We ran vdW-DF2 on neutral antisite Sc on the Cr sublattice (site 2 of 2) in Cr2O6ScV (R3) (supercell of 40 atoms) and found that its net spin magnetic moment per cell is 13 μB and its max. atomic spin moment m_s is 2.643 μB. When substitutional Ti on the Lu site (site 2 of 2) in Lu2NbO8Ta (P2) (1 of 4 replaced) is calculated with DFT-PBEsol, the net spin magnetic moment per cell is 1 μB and the max. atomic spin moment m_s is 0.536 μB. When substitutional H on the O site in BaCF2MnO3 (P63/m) (1 of 18 replaced) is calculated with DFT-PBEsol, the net spin magnetic moment per cell is 29 μB and the max. atomic spin moment m_s is 4.210 μB. When substitutional P on the Se site (site 3 of 4) in Ga8SSe4Te3 (P1) (1 of 8 replaced) is calculated with M06-SX (remark: doubtful), the net spin magnetic moment per cell is 0.500 μB and the max. atomic spin moment m_s is 0.089 μB. We ran r²SCAN+D3(BJ) on substitutional Cs on the Ba site in Ruddlesden-Popper Ba2O4Zr (1 of 10 replaced) (remark: doubtful) and found that its net spin magnetic moment per cell is 1 μB. When a neutral F-site vacancy in BiCsF6Hg (P312) (supercell of 27 atoms) is calculated with DFT-PBEsol, the net spin magnetic moment per cell is 1 μB. When neutral antisite Co on the Os sublattice in tetragonal CoO6OsSr2 (supercell of 40 atoms) is calculated with DFT-HSE06, the net spin magnetic moment per cell is 23 μB and the max. atomic spin moment m_s is 3.148 μB. We ran mBJ on substitutional Zn on the Ag site in Ag2F6Pt (R-3) (1 of 8 replaced) and found that its net spin magnetic moment per cell is 1 μB and its max. atomic spin moment m_s is 0.218 μB. We ran r²SCAN+D4 on a neutral P-site vacancy (site 1 of 2) in AsGaInP (P2) (supercell of 24 atoms) (remark: doubtful: the moment doesn't fit the electron count, so bands are partly filled on this k-mesh) and found that its net spin magnetic moment per cell is 0.667 μB and its max. atomic spin moment m_s is 0.111 μB. When neutral antisite In on the As sublattice in AsIn3PSb (P-4m2) (supercell of 24 atoms) is calculated with Hartree-Fock (remark: doubtful), the net spin magnetic moment per cell is 0.000 μB. When the neutral Cu interstitial in F6NaRhSr (P312) (supercell of 27 atoms) is calculated with DFT-r2SCAN, the net spin magnetic moment per cell is 1 μB and the max. atomic spin moment m_s is 0.476 μB. We ran DFT-r2SCAN on substitutional Ag on the Mg site in magnesium acetylide (MgC2) (P42/mnm) (1 of 16 replaced) and found that its net spin magnetic moment per cell is 1 μB and its max. atomic spin moment m_s is 0.374 μB.